{"formula": "a free-standing (101) film of 8 cation layers cut from polar orthorhombic (Pca21) HfO2", "case": "polar axis c, with 1 × (NH2⁻ added on the positive face and H⁺ added on the negative face) per 36 Å² cell", "xc": "one-shot HSE06 on r2SCAN+rVV10 orbitals and geometries", "remark": "not checked against measurements", "E_surf (mean of both faces, relative to the crystal and free NH3 at 0 K) [J/m2]": 1.40, "E_rel w.r.t. monoclinic P21/c bulk and NH3(g) at 0 K [meV per cation]": 468.2, "polymorph energy of the bulk from which the slab was cut, measured from the monoclinic (P21/c) bulk [meV per cation]": 71.9, "total-energy change per pair of compensating surface charges, relative to the bare film, with NH3 consumed (negative if favored) [eV]": -2.432}
{"formula": "slab model of the orthorhombic Pca21 ZrO2 (110) surface (free-standing, 7 cation layers)", "case": "polar axis: c, adsorbates: none", "xc": "r2SCAN+rVV10", "remark": "not checked against measurements", "E_surf (mean of both faces) [J/m2]": 1.96, "total energy relative to the bulk m-phase (P21/c) [meV per cation]": 683.8, "polymorph energy of the bulk from which the slab was cut, measured from the monoclinic (P21/c) bulk [meV per cation]": 34.8, "abs. face-to-face vacuum-level offset [eV]": 0.15}
{"formula": "m-Hf0.5Zr0.5O2 (-111) slab in vacuum (P21/c, 5 cation layers)", "case": "alternate-plane Hf/Zr ordering, ε_biaxial = +3%, bare surfaces", "xc": "r2SCAN+rVV10", "remark": "not checked against measurements", "E_surf (mean of both faces, relative to the equally strained crystal) [J/m2]": 1.53, "energy with respect to strain-free monoclinic bulk (P21/c) [meV per cation]": 518.5, "ΔE_bulk of the parent crystal at the same strain vs. the strain-free m-phase (P21/c) [meV per cation]": 73.4, "abs. face-to-face vacuum-level offset [eV]": 0.01}